A neutral vacant N site (Va_N) (site 6 of 8) in monoclinic N₆Zn in C2 (calculated in a cell of 42 atoms) was studied in DFT-LDA, where its total spin moment ms of the cell equals 1 Bohr magnetons and its maximum spin magnetic moment on a single atom equals 0.415 Bohr magnetons. Substitutional Mn on the Nb site (Mn_Nb) in trigonal Nb₂C (niobium hemicarbide) in P3̄m1 (substituted fraction x = 1/18) was studied in HSE06 hybrid DFT (remark: doubtful), where its total spin moment ms of the cell equals 3.114 Bohr magnetons. A neutral Y antisite on the Bi site (Y_Bi) in tetragonal BiNiY in I4̄m2 (biaxial ε∥ = +2% on (001), 24 atoms/cell) was studied in DFT-LDA (remark: doubtful: the moment doesn't fit the electron count, so bands are partly filled on this k-mesh), where its total spin moment ms of the cell equals 0.621 Bohr magnetons and its maximum spin magnetic moment on a single atom equals 0.046 Bohr magnetons. Within r2SCAN+D3(BJ)-ATM, Br substituting for S (site 2 of 6) in Hg2Zn5S6Te in R3m (1 in 18) (remark: doubtful) is found to have a total spin moment ms of the cell of 0.381 Bohr magnetons and a maximum spin magnetic moment on a single atom of 0.023 Bohr magnetons. Within r2SCAN meta-GGA, substitutional Sr on the K site (Sr_K) in orthorhombic GeKRbZn in Amm2 (substituted fraction x = 1/8) (remark: doubtful) is found to have a total spin moment ms of the cell of 0.000 Bohr magnetons and a maximum spin magnetic moment on a single atom of 0.000 Bohr magnetons. Within r2SCAN meta-GGA, substitutional Co on the Al site (Co_Al) in monoclinic Ag₂Al₂Se₃Te in C2 (with 12.5% cobalt) (remark: doubtful: the moment doesn't fit the electron count, so bands are partly filled on this k-mesh) is found to have a total spin moment ms of the cell of 3.452 Bohr magnetons and a maximum spin magnetic moment on a single atom of 2.371 Bohr magnetons. Neutral interstitial N (Nᵢ) in cubic Ba₆PdSr₂ in Fm3̄m (calculated in a cell of 36 atoms) was studied in HISS (remark: doubtful), where its total spin moment ms of the cell equals 3 Bohr magnetons. Substitutional Ti on the Ga site (Ti_Ga) in tetragonal Ga₂Te₃ (gallium sesquitelluride) in I4₁md (substituted fraction x = 1/12) was studied in r2SCAN meta-GGA, where its total spin moment ms of the cell equals 1 Bohr magnetons and its maximum spin magnetic moment on a single atom equals 0.937 Bohr magnetons. Ag substituting for Ca in CaCdC2O6 in R-3 (1 in 4) was studied in r2SCAN meta-GGA, where its total spin moment ms of the cell equals 1 Bohr magnetons and its maximum spin magnetic moment on a single atom equals 0.399 Bohr magnetons. Substitutional Mn on the Ta site (Mn_Ta) in rhombohedral Ba₂LaO₆Ta in R3̄ (substituted fraction x = 1/4) was studied in DFT (PBEsol), where its total spin moment ms of the cell equals 2 Bohr magnetons and its maximum spin magnetic moment on a single atom equals 1.846 Bohr magnetons. Substitutional Pb on the Li site (Pb_Li) (8-fold site) in cubic Li₉NS₃ in Pm3̄m (substituted fraction x = 1/36) was studied in r2SCAN meta-GGA, where its total spin moment ms of the cell equals 0.906 Bohr magnetons and its maximum spin magnetic moment on a single atom equals 0.071 Bohr magnetons. Within LDA+U, Ta substituting for W in CaWO4 in C2/c (1 in 4) is found to have a total spin moment ms of the cell of 1 Bohr magnetons and a maximum spin magnetic moment on a single atom of 0.122 Bohr magnetons. Within DFT-LDA, neutral interstitial F (Fᵢ) in trigonal Cd₂S₂SeZn in P3m1 (calculated in a cell of 24 atoms) (remark: doubtful) is found to have a total spin moment ms of the cell of 0.000 Bohr magnetons and a maximum spin magnetic moment on a single atom of 0.000 Bohr magnetons. Within vdW-DF, Mn substituting for Zn in MgZnO2 in I-42d (under +0.75% of biaxial strain in the (001) plane, 1 in 8) is found to have a total spin moment ms of the cell of 5 Bohr magnetons and a maximum spin magnetic moment on a single atom of 4.369 Bohr magnetons. Within r2SCAN meta-GGA, Ir substituting for I in KIO2F2 in Pca21 (1 in 4) is found to have a total spin moment ms of the cell of 2 Bohr magnetons. Within DFT-LDA, a neutral Al-on-As antisite (site 2 of 3) in Al6PAs5 in Cm (36-atom cell) (remark: doubtful) is found to have a total spin moment ms of the cell of 0.332 Bohr magnetons and a maximum spin magnetic moment on a single atom of 0.031 Bohr magnetons.